1. clean Cu(110), inhibitor layer of (dimethylamino)trimethylsilane (bound by SiMe3(NMe2) → SiC5H14N* + ½ H2), slab cell with a surface area of 1.08 nm²: optB88-vdW//r2SCAN+rVV10 (remark: r2SCAN+rVV10 missed its lab check on layers' densities and losses) θ_sat, until sites run out or further molecules gain over 0.5 eV less than the first 1.9 molecules per nm²
2. amorphous SiO2 film surface with an areal OH density of 4.1/nm², inhibitor layer of octylphosphonic acid (bound by OctPO3H2 + OH* → PC8H18O3* + H2O), slab cell with a surface area of 1.45 nm²: rev-vdW-DF2//r2SCAN+rVV10 (remark: r2SCAN+rVV10 missed its lab check on layers' densities and losses; one patch of a glass that a learned potential made; the slab has a lower form) θ_sat, until sites run out or further molecules gain over 0.6 eV less than the first 2.8 molecules per nm²
3. bare TiN(100) slab, inhibitor layer of 3-hexyne (bound by hexyne → C6H9* + ½ H2), slab cell with a surface area of 1.78 nm²: r2SCAN+rVV10 (remark: this method missed its lab check on layers' densities and losses; its electronic state is in doubt) θ_sat, until sites run out or further molecules gain over 0.5 eV less than the first 2.8 molecules per nm²
4. amorphous Si3N4 with 4.3 F and 4.3 NH per nm², inhibitor layer of butanethiol (bound by BuSH → C4H9S* + H*, opening a bond of the surface), 1.16 nm² cell: ωB97M-V//r2SCAN+rVV10 (remark: r2SCAN+rVV10 missed its lab check on layers' densities and losses; one patch of a glass that a learned potential made; sensitive to the site; the slab has a lower form; this layer may not form) θ_sat, until sites run out or further molecules gain over 1.1 eV less than the first 1.7 molecules per nm²